r2SCAN+rVV10 predicts that La3ScSe4 (Cmmm) has an interband ε_2 at 0.5 eV of 20, an interband ε_2 at 0.75 eV of 5.9, an interband ε_2 at 1 eV of 3.4, an interband ε_2 at 1.25 eV of 3.0, an interband ε_2 at 1.5 eV of 2.6 and an interband ε_2 at 2 eV of 2.1. r2SCAN meta-GGA gives MgNi3Zn2 (P4/mmm) an interband ε_2 at 3 eV of 6.6 and an interband ε_2 at 5 eV of 6.2. r2SCAN meta-GGA predicts that Sr3Pt4Zn4 (Immm) has an interband ε_2 at 3 eV of 9.8 and an interband ε_2 at 5 eV of 3.9. r2SCAN meta-GGA gives Mn6C2N (P-31m) an interband ε_2 at 0.5 eV of 53, an interband ε_2 at 0.75 eV of 28, an interband ε_2 at 1 eV of 25, an interband ε_2 at 1.25 eV of 30, an interband ε_2 at 1.5 eV of 24 and an interband ε_2 at 2 eV of 21. r2SCAN meta-GGA gives MgIrPtAl (F-43m) an interband ε_2 at 0.5 eV of 55, an interband ε_2 at 0.75 eV of 34, an interband ε_2 at 1 eV of 29, an interband ε_2 at 1.25 eV of 26, an interband ε_2 at 1.5 eV of 23 and an interband ε_2 at 2 eV of 17. r2SCAN meta-GGA gives Sc3Se3S (I4132) an interband ε_2 at 3 eV of 7.2 and an interband ε_2 at 5 eV of 8.0. r2SCAN meta-GGA gives Sr2Ag3Zn5 (Ibam) an interband ε_2 at 3 eV of 3.8 and an interband ε_2 at 5 eV of 3.6. r2SCAN meta-GGA gives Fe3Pt (Pmmm) an interband ε_2 at 3 eV of 15 and an interband ε_2 at 5 eV of 6.5. r2SCAN meta-GGA gives Sc4Rh2CuAg (R-3m) an interband ε_2 at 3 eV of 9.5 and an interband ε_2 at 5 eV of 11. r2SCAN meta-GGA gives CaPtZn (P63/mmc) an interband ε_2 at 3 eV of 9.7 and an interband ε_2 at 5 eV of 3.0. r2SCAN meta-GGA gives MgRuRhSb (F-43m) an interband ε_2 at 3 eV of 15 and an interband ε_2 at 5 eV of 11. r2SCAN meta-GGA gives Y5NiGa2 (Pbam) an interband ε_2 at 3 eV of 9.7 and an interband ε_2 at 5 eV of 6.7.